Computed values

* 4H-SiC in P63mc, Fe migration by the interstitial mechanism, path: the lowest for long-range travel within one plane, charge +2: PBEsol (remark: a change of spin could lower the barrier; a rival form or path lies close; the supercell may bias an open shell's anisotropy; not checked against measurements) lowest principal value of the elastic dipole difference, saddle point minus orientation-averaged ground state (positive = expansive) 3.0 eV, middle principal value of the elastic dipole difference between the transition state and the orientational average of the ground state, positive for expansion 12.9 eV, max. principal value of the migration dipole tensor, transition state minus orientational average of the ground state (> 0 for expansion) 22.7 eV
* bixbyite In2O3 in Ia-3, He migration by the interstitial mechanism, path: the lowest for long-range travel, charge 0: HSE06 (remark: not checked against measurements) lowest principal value of the elastic dipole difference, saddle point minus orientation-averaged ground state (positive = expansive) -0.8 eV, middle principal value of the elastic dipole difference between the transition state and the orientational average of the ground state, positive for expansion 3.7 eV, max. principal value of the migration dipole tensor, transition state minus orientational average of the ground state (> 0 for expansion) 5.0 eV
* fluorite-type CoSi2 in Fm-3m, No. 225, V_Co-mediated Au_Co diffusion, path: the lowest for long-range travel: RPBE (remark: not checked against measurements) lowest principal value of the elastic dipole difference, saddle point minus orientation-averaged ground state (positive = expansive) 2.9 eV, middle principal value of the elastic dipole difference between the transition state and the orientational average of the ground state, positive for expansion 5.0 eV, max. principal value of the migration dipole tensor, transition state minus orientational average of the ground state (> 0 for expansion) 8.6 eV
* diamond-cubic Ge in Fd-3m, No. 227, Sb_i migration, path: the lowest for long-range travel, charge +1: PBEsol (remark: a rival form or path lies close; the same calculation in r2SCAN missed its lab check) lowest principal value of the elastic dipole difference, saddle point minus orientation-averaged ground state (positive = expansive) -4.3 eV, middle principal value of the elastic dipole difference between the transition state and the orientational average of the ground state, positive for expansion -2.0 eV, max. principal value of the migration dipole tensor, transition state minus orientational average of the ground state (> 0 for expansion) 10.5 eV